{"compound": "InGaZnO₄ in a low-density amorphous state at 5.53 g/cm³", "system": "O atom (of a hydroxyl; neighbours Ga at 2.03 Å (which has 5 O), In at 2.08 Å (4 O); H at 0.981 Å; 0.98 Å from the defect) at interstitial H (charge +1; as a hydroxyl; nearest metals Ga at 2.4 Å, In at 2.7 Å, Ga at 2.8 Å, Zn at 2.9 Å and In at 3.5 Å), 1 eV broadening applied, energy calibrant: measured ZnO peak", "method": "r2SCAN with a full core hole", "remark": "not checked against measurements; a learned potential made the glass", "O K-edge absorption cross section at the 1st of 3 peaks [Mb]": 0.32, "maximum cross-section σ_max of O K-edge absorption peak 2 of 3 [Mb]": 1.48, "O K-edge NEXAFS cross section at the 3rd of 3 maxima [Mb]": 0.47}